r2SCAN run on wurtzite BeO in P63mc, #186, O-site S, neutral charge state finished: S–Be distance to the 3 nearest Be neighbors = 1.91 angstrom, stretching force constant between sulfur and each of its 3 nearest beryllium atoms = 11.4 eV/Å², 4th shortest S–Be interatomic distance = 1.94 angstrom, S–Be stretching force constant for the 4th nearest Be atom = 10.0 eV/Å²